Simulation summary

Task: estimate the LAK result for Sn2Te5 (C2/m) (remark: doubtful: it includes the strain energy of another functional's geometry).
Answer: heat of formation -0.03 eV per atom

Q: What does WC give for hexagonal MgAu2Ga (P63/mmc) (remark: doubtful: it includes the strain energy of another functional's geometry)?
A: The heat of formation is -0.45 eV per atom.

Task: estimate the DFT (LDA) result for Ga7AlTe2Se6 (P3m1) (remark: doubtful: it includes the strain energy of another functional's geometry).
Answer: heat of formation -0.48 eV per atom

Task: estimate the DFT-r2SCAN result for trigonal MgZnO2 (P3m1).
Answer: heat of formation -2.30 eV per atom

Task: estimate the PET-MAD-S 1.6 (machine-learned potential) result for monoclinic Nb2V2Pt (P2/m).
Answer: heat of formation -0.20 eV per atom

Task: estimate the rev-vdW-DF2 result for hexagonal V2Se3Te (P-6m2).
Answer: heat of formation -0.59 eV per atom

Q: What does DFT-HSE06 give for monoclinic Na2SiS3 (C2/m)?
A: The heat of formation is -1.07 eV per atom.

Q: What does DFT-HSE06 give for Cr3Pd (Pm-3n)?
A: The heat of formation is 1.18 eV per atom.